Simulation summary

formula & space group & functional & average volume per atom [Å³/atom] \\
\hline
Ca6Zn2In & Immm & r²SCAN & 31 \\
TiVSn & I4/mmm & r²SCAN & 18 \\
KTl2Cu2F7 & No. 139 & r²SCAN & 15 \\
Gd3Au4Al2 & C2/m & r²SCAN & 22 \\
Ca3MoN3 & P63/m & r²SCAN & 18 \\
Ti5Re4Ga & No. 123 & r²SCAN & 15 \\
LaNi2Ir & No. 160 & r²SCAN & 19 \\
Ba2LaCrO6 & C2/m & r2SCAN+U & 15 \\
K2PCl5 & I4mm & r2SCAN+rVV10 & 27 \\
Ca2MnNb2O8 & No. 15 & r2SCAN+U & 13 \\
BaIrCuAl5 & Imm2 & r²SCAN & 19 \\
Cu2Ge & No. 139 & r²SCAN & 13 \\
Ca2Pt6GaB & No. 166 & r²SCAN & 18 \\
SnVSe2 & No. 187 & r²SCAN & 23 \\
Ni2SeS & No. 35 & r²SCAN & 17 \\
Ni2PdTe6 & No. 162 & r2SCAN+rVV10 & 23 \\
Sc5Ir4Pd & P4/mmm & r²SCAN & 17 \\
NaAg5F8 & No. 5 & r²SCAN & 13 \\
LaAgAu & Immm & r²SCAN & 24 \\
ScSAt & Pmmn & r2SCAN+rVV10 & 31 \\
V3CrAl2C2 & P3m1 & r²SCAN & 12 \\
BaNiBi2 & No. 63 & r2SCAN+rVV10 & 28 \\
Cs4PtTe & No. 123 & r²SCAN & 52 \\
Ba2Ti6O11N2 & No. 8 & r²SCAN & 13 \\
MgZr2In5 & No. 55 & r²SCAN & 22 \\
Ti3Pt4Zn2 & C2/m & r²SCAN & 16 \\
Ac2FeNpO8 & No. 2 & r2SCAN+U & 15 \\
Cu5F8 & No. 12 & r²SCAN & 13 \\
PuSbO5 & No. 15 & r2SCAN+U & 14 \\
LaHg2Cd & No. 225 & r²SCAN & 25 \\
PbB2S4 & No. 66 & r²SCAN & 19 \\
ScCoIn & No. 62 & r²SCAN & 18 \\